Simulation summary

Formula; System; Method; Remark; Result
additional Pt atom in F-doped silica glass (SiOF) with 7% F; defect charge +2, E_F at mid-gap, mean over cells (lowest-energy site in each); HSE06 on r²SCAN geometries; "not checked against measurements; the glass is a bond-switching model"; solution energy relative to an isolated Pt atom 1.24 eV
bare GaN (101̄0) substrate; Zr atom (bonded to 4 Cl, and to 2 N of the surface) of intact adsorbed ZrCl4, adsorbed at a surface density of 1.01 × 10¹⁴ per cm²; PBEsol ΔSCF on r²SCAN+rVV10 geometries; "its lab check passed, but had no case like this; its calibration, in a metal, may not carry over; less sure, as electrons probably drifted into a level that the hole pulls down; less sure for a transition metal in a compound"; Zr 3d5/2 binding energy (referenced to the vacuum level of the adsorbate-free surface, calibrated to one measured line) 186.79 eV
AlN; (Mg(Al) + Si(Al)) complex, charge +1, spin 1/2, about C1 symmetry, nucleus: Al with 4 N at 1.89 to 1.90 Å, 2.87 Å from the atom with the most spin; r²SCAN on HSE06 geometries; "rough, as it's sensitive to the k-mesh; the isotropic part lacks core polarization"; "²⁷Al isotropic hyperfine coupling constant 6.62 MHz; b(²⁷Al) = (A_∥ − A_iso)/2 0.39 MHz"
Si–Si bond rupture in aqueous medium with HF₂⁻ as the etching species (silicon represented by the cluster Si(SiH₃)F₂–SiH₃); associative pathway, 4 additional explicit waters, etchant concentration 1 mol/L; PBE0-D3(BJ)/SMD//B3LYP-D4; this method missed its lab check; "Gibbs free energy of association of the separated reactants into the reactant complex at 25 °C 23.4 kJ mol⁻¹; G_rel of the 1st intermediate (adduct, T = 25 °C, referenced to separated reactants) 1.1 kJ mol⁻¹; Gibbs free energy ΔG at 25 °C of the second transition state, in which the Si–F bond forms and hydrogen is transferred, referenced to infinitely separated reactants 36.2 kJ mol⁻¹; ΔG(separated reactants → adduct Int2) at 25 °C 22.6 kJ mol⁻¹; free energy of the third TS referenced to infinitely separated reactants (Si–Si breaks) at 25 °C 58.8 kJ mol⁻¹; INT3 free energy at 25 °C referenced to infinitely separated reactants (after bond scission, with a new group on the reaction center) 29.3 kJ mol⁻¹"